| Compound | Space group | Theory | Result |
|---|---|---|---|
| C13H10BrN3O2 | P-1 | r2SCAN+rVV10 | average partial charge on carbon by Bader partitioning 0.34 e; average partial charge on hydrogen by Bader partitioning 0.08 e; average partial charge on oxygen by Bader partitioning -1.18 e; average partial charge on nitrogen by Bader partitioning -0.92 e; average partial charge on bromine by Bader partitioning -0.09 e |
| Sc4NiPt3 | Pmmm | DFT (r2SCAN) | average partial charge on scandium by Bader partitioning 1.64 e; average partial charge on nickel by Bader partitioning -1.24 e; average partial charge on platinum by Bader partitioning -1.77 e |
| Ni4AuS8 | F-43m | DFT (r2SCAN) | average partial charge on nickel by Bader partitioning 0.74 e; average partial charge on gold by Bader partitioning 0.26 e; average partial charge on sulfur by Bader partitioning -0.40 e |
| Ca8As5I | I-4 | r2SCAN+rVV10 | average partial charge on calcium by Bader partitioning 1.40 e; average partial charge on arsenic by Bader partitioning -2.05 e; average partial charge on iodine by Bader partitioning -0.92 e |
| CaRh2GeSi | I4mm | DFT (r2SCAN) | average partial charge on calcium by Bader partitioning 1.42 e; average partial charge on rhodium by Bader partitioning -0.86 e; average partial charge on germanium by Bader partitioning -0.16 e; average partial charge on silicon by Bader partitioning 0.47 e |
| YPd4Si2 | P4_2/mnm | DFT (r2SCAN) | average partial charge on yttrium by Bader partitioning 1.80 e; average partial charge on palladium by Bader partitioning -0.64 e; average partial charge on silicon by Bader partitioning 0.38 e |
| Sc4Ga3Sn | Pmm2 | DFT (r2SCAN) | average partial charge on scandium by Bader partitioning 1.48 e; average partial charge on gallium by Bader partitioning -1.46 e; average partial charge on tin by Bader partitioning -1.57 e |
| Ba2ReH7 | Fmm2 | DFT (r2SCAN) | average partial charge on barium by Bader partitioning 1.46 e; average partial charge on rhenium by Bader partitioning 0.60 e; average partial charge on hydrogen by Bader partitioning -0.50 e |
| La2MnScSe6 | P21/c | r2SCAN+rVV10 | average partial charge on lanthanum by Bader partitioning 1.86 e; average partial charge on manganese by Bader partitioning 1.21 e; average partial charge on scandium by Bader partitioning 1.77 e; average partial charge on selenium by Bader partitioning -1.12 e |
| Li2Tl3Br5 | Immm | r2SCAN+rVV10 | average partial charge on lithium by Bader partitioning 0.90 e; average partial charge on thallium by Bader partitioning 0.69 e; average partial charge on bromine by Bader partitioning -0.77 e |
| Ca2PdZn3Al4 | P-4m2 | DFT (r2SCAN) | average partial charge on calcium by Bader partitioning 1.38 e; average partial charge on palladium by Bader partitioning -1.90 e; average partial charge on zinc by Bader partitioning -1.42 e; average partial charge on aluminum by Bader partitioning 0.85 e |
| In2TeSe | I41/amd | r2SCAN+rVV10 | average partial charge on indium by Bader partitioning 0.77 e; average partial charge on tellurium by Bader partitioning -0.62 e; average partial charge on selenium by Bader partitioning -0.91 e |